DFT results

compound & space group & case & method & M_tot(with vacancy) − M_tot(pristine) [μB] \\
\hline
Mg3ZnTe4 & P-43m & V(Zn)^{0} & r2SCAN+rVV10 & 2 \\
Rb2CuVTe4 & Fddd & v(Cu)^{0} & r2SCAN+rVV10 & 0.00 \\
LiB3N & P-3m1 & V(N)^{0} & r2SCAN & 1 \\
Ca2WTeO8 & P2 & neutral O vacancy & r2SCAN & 0.00 \\
TiFePt2 & Pmmn & V(Fe)^{0} & r2SCAN & -2.86 \\
MgW4O12 & P1 & V(O)^{0} & r2SCAN+U & 0.00 \\
LuScPd2 & Fm-3m & neutral Pd vacancy & r2SCAN & 0.00 \\
TiNiSi-type NbOsSi & - & V(Os)^{0} & r2SCAN & 0.00 \\
Ti33Ge2Si13 & I422 & V(Ti)^{0} & r2SCAN & 0.02 \\
BiAuO2 & Immm & V(Bi)^{0} & r2SCAN & 0.00 \\
Rb4Li4Cu2Ga2Se5S3 & C2 & V(Ga)^{0} & r2SCAN & 3 \\
KB4C2N3 & Cmcm & V(N)^{0} & r2SCAN & 1 \\